## Ba2PdPt4Sn3 (space group P-4m2)
r2SCAN results
nearest neighbours (Pt–Sn): 2.67 Å
nearest neighbours (Pd–Pt): 2.74 Å
nearest neighbours (Ba–Pt): 3.49 Å

## C6H8N4O6S2 (space group C2/c)
r2SCAN+rVV10 results
electrons per atom (filled shells, C 2p): 2.8
band centre from the valence band top (filled shells, C 2p): -5.23 eV
electrons per atom (filled shells, H 1s): 0.6
band centre from the valence band top (filled shells, H 1s): -7.75 eV
electrons per atom (filled shells, O 2p): 4.9
band centre from the valence band top (filled shells, O 2p): -3.09 eV

## Bi2SnTe3Y6 (space group C2/m)
r2SCAN+rVV10 results
interband ε2 (0.5 eV): 2.4
interband ε2 (0.75 eV): 0.77
interband ε2 (1 eV): 2.5
interband ε2 (1.25 eV): 4.5
interband ε2 (1.5 eV): 5.7
interband ε2 (2 eV): 9.0

## In3LaRhZn (space group Pmma)
r2SCAN results
field gradient Vzz (Zn): -10.2 ×10²¹ V/m²
field gradient's asymmetry (Zn): 0.01
quadrupole coupling size (Zn): 30.2 MHz
highest NQR line (Zn): 9.06 MHz

## Ca4GaN2Sn (space group Amm2), Mössbauer signal from 119Sn nuclei
r2SCAN results
isomer shift against CaSnO3 or SnO2 (Sn): 2.18 mm/s
quadrupole splitting (Sn): -1.42 mm/s
field gradient Vzz (Sn): 17.1 ×10²¹ V/m²
field gradient's asymmetry (Sn): 0.07

## IOPa (space group R-3m)
r2SCAN+rVV10 results
volume: 24.6 Å³/atom

## Rh3Y (space group P63/mmc)
r2SCAN results
plasma frequency: 3.78 eV
rms Fermi velocity: 3.49 ×10⁵ m/s
resistivity times mean free path: 13.0 ×10⁻¹⁶ Ω m²
lowest plasma frequency: 3.21 eV
highest plasma frequency: 4.03 eV
resistivity times mean free path along best axis: 11.8 ×10⁻¹⁶ Ω m²

## MgHgSe2 (space group Pna21)
r2SCAN + spin-orbit coupling results
valence split off energy: 0.30 eV
valence spin splitting: 0.00 meV
conduction spin splitting: 0.00 meV
conduction spin splitting coefficient α: 0.07 eV Å

## Hf3Ir2Ru (space group Cmmm)
r2SCAN results
mean Bader basin volume (Hf): 12.5 Å³
mean Bader basin volume (Ru): 20.5 Å³
mean Bader basin volume (Ir): 22.7 Å³

## In2PdTi3 (space group P4/mmm)
r2SCAN results
density: 7.36 g/cm³

## Y3Cu2Ga7 (space group Cmmm)
r2SCAN results
width of hyperbolic range: 0.00 eV
mean interband ε2 from 800 to 2500 nm: 40

## Ir4SrZn8 (space group I4/mmm)
r2SCAN results
colour CIELAB (L*): 73
colour CIELAB (a*): 6
colour CIELAB (b*): 9
colour CIELAB (C*): 10

## C2H4N12 (space group P21/c)
r2SCAN+rVV10 results
nearest neighbours (H–N): 1.02 Å
nearest neighbours (N–N): 1.26 Å
nearest neighbours (C–N): 1.33 Å

## MgSeY2 (space group R-3m)
r2SCAN+rVV10 results
permittivity at 633 nm (ε1): 2.3
permittivity at 633 nm (ε2): 17

## Al5CaLa4 (space group P4/mmm)
r2SCAN results
states at the Fermi level: 0.56 per eV per atom

## MgNbSc2 (space group P4/mmm)
r2SCAN results
unscreened plasma energy of free electrons: 4.01 eV
least unscreened plasma energy over polarisations: 3.28 eV
lowest plasmon: 11.63 eV
plasmonic quality −ε1/ε2 at 633 nm: 0.36
sunlight absorbed by an opaque piece: 38 %
daylight through a 10 nm film: 27 %

## N3PSr2 (space group Cmce)
r2SCAN results
distance to the next valence band: 0.03 eV

## AlFe3Y2 (space group P63/mmc)
r2SCAN results
resistivity times mean free path along worst axis: 28.4 ×10⁻¹⁶ Ω m²

## Bi2La3Te (space group P-3m1)
r2SCAN+rVV10 results
shear modulus: 30.7 GPa
Young's modulus: 77.7 GPa
Poisson ratio: 0.27
density: 7.50 g/cm³
hydrostatic bulk modulus: 55.5 GPa
universal anisotropy index: 2.1

## AgAl2Cr (space group P4/mmm)
r2SCAN results
states at the Fermi level per eV per atom of its element (Cr 3d): 0.45
states at the Fermi level per eV per atom of its element (Ag 4d): 0.037
states at the Fermi level per eV per atom of its element (Al 3p): 0.15

## B6Nb2Ta2Ti (space group Cmmm)
r2SCAN results
shear modulus: 228 GPa
Young's modulus: 539 GPa
Poisson ratio: 0.18
density: 9.43 g/cm³
hydrostatic bulk modulus: 281 GPa
universal anisotropy index: 0.08

## CrF6Fe (space group R-3)
r2SCAN+U results
shear modulus: 42.6 GPa
Young's modulus: 91.7 GPa
Poisson ratio: 0.08
density: 3.82 g/cm³
hydrostatic bulk modulus: 30.2 GPa
universal anisotropy index: 3.2

## CoGa2Rh4Zn (space group P4/mmm)
r2SCAN results
formation energy: -0.53 eV/atom

## O2Sb3Sr7 (space group I4/mmm)
r2SCAN+rVV10 results
absorption of a small sphere in water (400 to 700 nm): 4.1 μm²/μm³
absorption of a small sphere in water (700 to 1350 nm): 10 μm²/μm³

## FeCuAl2 (space group P4/mmm)
r2SCAN results
volume: 12.5 Å³/atom

## AuCl6Fr2Tl (space group Fm-3m)
HSE06 results
computed band gap with spin-orbit coupling: 0.00 eV

## CuRu2O6 (space group P321)
r2SCAN results
volume: 10.0 Å³/atom

## Ni2O24P6V3W (space group P1)
r2SCAN+U results
electron mass (at 8° from b): 35 m_e

## Ba2N4RbRe (space group P21)
r2SCAN results
electrons per atom (filled shells, N 2p): 4.3
band centre from the valence band top (filled shells, N 2p): -1.70 eV

## AlV (space group Cmmm)
r2SCAN results
quadrupole coupling size (Al): 8.89 MHz
highest NQR line (Al): 2.59 MHz

## TaP2NCl12 (space group C2/c)
r2SCAN+rVV10 results
formation energy: -1.18 eV/atom

## GdO6RuSr2 (space group P21/c)
r2SCAN results
Curie Weiss temperature: -110 K